First-principles data

PBE gives ordered Sn0.25Si0.75C (P-43m) (+1% uniaxial strain along [111]) a calculated Eg of 1.70 eV.